{"compound": "GaP(001) 2×2 surface under H coverage", "system": "reaction PH3(g) + H* → PH2* + H2(g) (exchange with a surface group; the molecule's H atom bonds to the surface group's H atom, and the rest of the molecule stays on the surface) at a surface P atom, one H per dimer, 1.18 nm² cell", "method": "RPBE//r²SCAN+rVV10", "remark": "not checked against measurements", "energy of adsorption before reaction, with negative values for bound states [eV]": 0.17, "reaction energy from separated reactants to separated products [eV]": 0.58, "E_rxn with the gaseous product still adsorbed, relative to the separated reactants [eV]": 0.58, "desorption energy E_des (gaseous product) [eV]": 0.00}
{"compound": "baddeleyite (ZrO2)", "system": "Ru-on-Zr substitution, total magnetic moment 1 μB for q = -3 and 0 μB for q = -4, metastable configuration at q = -4", "method": "DD-r²SCAN", "remark": "one charge is never the lowest (negative U); it has rearranged away from the named sites; the host also self-traps holes; such values missed their lab check", "vertical emission energy for radiative hole capture at charge state -4 [eV]": 4.59}
{"compound": "polar orthorhombic (Pca21) ZrO2 with Sc on 18.8% of the cation sites and compensating vacancies on 4.69% of the O sites", "system": "stress-free, one quasi-random Zr26Sc6O61 cell, single domain, axis 1 the long one and 3 along the polarization as counted from fluorite", "method": "DFT-PBEsol", "remark": "not checked against measurements; a more distorted form of the stress-free polar phase is lower; functionals disagree widely", "piezoelectric strain coefficient d33 [pm/V]": -0.6, "piezoelectric strain coefficient d33,f of a laterally clamped film, along c [pm/V]": -0.45}
{"compound": "GaAs", "space_group": "F-43m", "system": "S on As's site at the extrinsic stacking fault on (111), charge +1", "method": "HSE06 on r²SCAN geometries (VASP)", "remark": "not checked against measurements; uncertain by about 0.005 eV from the potential step across the fault", "dopant segregation energy at the site closest to the fault plane, taken from the side of the polar fault with the lower dopant energy, negative values meaning segregation is favored [eV]": -0.001, "dopant segregation energy at the most favorable site near the fault, taken from the side of the polar fault with the lower dopant energy, negative values meaning segregation is favored [eV]": -0.018}
{"compound": "the reaction cyclo[CCHCHCHCHCH]* → cyclo[CCCHCHCHCH]* + H* on Mo(321)", "method": "rev-vdW-DF2", "breaking C-H bond distance at the TS [Å]": 1.59, "imaginary frequency of the transition state (magnitude, rigid slab) [1/cm]": 1012, "net adsorbate charge at the transition state from Bader analysis [e]": -1.68, "zero-point energy correction to the forward activation energy [eV]": -0.15}
{"compound": "H_i defect in amorphous In-Ga-Zn oxide, cation ratio In:Ga:Zn = 1:2:1", "system": "171-atom supercell, sample 7, E_F at the CBM, referenced to ½H2", "method": "hybrid DFT (HSE06)", "remark": "a learned potential made the glass; not checked against measurements; includes a lasting rearrangement of the glass", "formation energy of the charge -1 defect at its most stable site as an OH group with two electrons trapped alongside [eV]": 0.34}
{"compound": "the reaction AlH(CH3)2F* → AlH(CH3)F* + CH3* on Al-terminated RuAl(100)", "method": "optB88-vdW//rev-vdW-DF2", "remark": "this method puts whole depositions too far uphill", "reaction energy relative to isolated adsorbed species, without coadsorbate interactions [eV]": -0.08}
{"compound": "amorphous phase of In-Ga-Zn-O with 1:3:2 cation stoichiometry", "system": "O atom (bonded to 1 In and 2 Ga; to 2 In and 2 Ga without the defect; 2.60 Å from the defect) at an O vacancy holding one H (charge +1; as H on metal; the missing O was bonded to 2 In, 1 Ga and 1 Zn; nearest metals In at 2.1 Å, In at 2.2 Å, Ga at 2.2 Å, Zn at 2.6 Å and Zn at 3.6 Å)", "method": "LAK on r²SCAN geometries", "remark": "such values missed their lab check; a learned potential made the glass", "NQCC C_Q for ¹⁷O [MHz]": 5.29}
{"compound": "AsF2Br → AsFBr + F (gas phase)", "method": "r²SCAN-D4//ωB97X-D3(BJ)", "remark": "not checked against measurements", "energy required to break the bond at T = 0 K [eV]": 4.68}
{"compound": "amorphous phosphosilicate with a 1:8 phosphorus-to-silicon atom ratio (represented by Si32P4O74)", "system": "reaction P-O + HCl → P-Cl + H-O of one molecule with one P-O bond, attack at P 4-fold coordinated by O, leaving O linked to 1 P and 1 Si with a 143° bond angle, one 1.58 Å bond chosen for low product energy", "method": "r²SCAN on r²SCAN+rVV10 geometries", "remark": "not checked against measurements; the glass is a bond-switching model", "encounter complex energy relative to the infinitely separated molecule and glass [eV]": 0.13}
{"compound": "the third intermediate in the aqueous cleavage of the Ge-O bond of GeF3-OGe(OH)3 (a cluster model of GeO2) by H2O2 (keeping its O-O bond)", "system": "3 further explicit waters, etchant at 1 mol/L, associative path; at this point: adduct", "method": "B3LYP-D4/C-PCM", "Ge–O(leaving group) distance [Å]": 1.827}
{"compound": "benzaldehyde adsorbed on amorphous SiO2 with 2.1 OSiMe3 and 2.1 OH per nm²", "system": "coverage 0.69 per nm², reacted: C8H9O (with CH3 from the surface, on Si)", "method": "HSE06-D3//r²SCAN+rVV10", "remark": "not checked against measurements; one small patch, and a learned potential made the glass; the surface is metastable, as it has a lower form; other products may be lower", "reactive adsorption energy relative to the gas-phase molecule (negative = exothermic) [eV]": -1.92}